DFT results

K₂CuAuCl₂Br₄ (I4/mmm, tetragonal) | MACE-MPA-0+D3(BJ) (machine-learned potential) | volume per atom 29.0 Å3/atom
ordered LaAs₀.₅Sb₀.₅ (P4/mmm, tetragonal) | r2SCAN | volume per atom 32.7 Å3/atom
Li₂PdBr₆ (P3̄1m, trigonal) | r²SCAN+D3(BJ) | volume per atom 25.3 Å3/atom
Ag₈Cu (C2/m, monoclinic) | SevenNet-0 (machine-learned potential) | volume per atom 17.4 Å3/atom
LiAl₅S₄Se₄ (P4̄2m, tetragonal) | PBEsol | volume per atom 22.3 Å3/atom
CaCuCl4 (I4/mcm) | PBEsol | volume per atom 22.0 Å3/atom
Nb₈Zr (C2/m, monoclinic) | SevenNet-l3i5 (machine-learned potential) | volume per atom 18.9 Å3/atom
La₄Cu₂O (I4/mmm, tetragonal) | PBEsol | volume per atom 24.5 Å3/atom
LaY₂Fe₄Ni₅ (C2, monoclinic) | PBEsol | volume per atom 14.6 Å3/atom
Hf₅SnSb₂ (I4/mcm, tetragonal) | PBEsol | volume per atom 21.0 Å3/atom
KNa2VSe4 (I-42m) | PBEsol | volume per atom 28.7 Å3/atom
Fe₇Ni (P4/mmm, tetragonal) | SevenNet-0 (machine-learned potential) | volume per atom 11.6 Å3/atom
Mn₂Ti₃O₈ (C2/m, monoclinic) | r2SCAN (remark: not the ground state) | volume per atom 11.2 Å3/atom
ScAgS₂ (P3m1, trigonal) | HSE06 | volume per atom 21.0 Å3/atom
Ag₄Sn (I4/m, tetragonal) | PET-MAD-S 1.6 (machine-learned potential) | volume per atom 18.7 Å3/atom
YRu₂GeSi (I4mm, tetragonal) | PBEsol | volume per atom 16.8 Å3/atom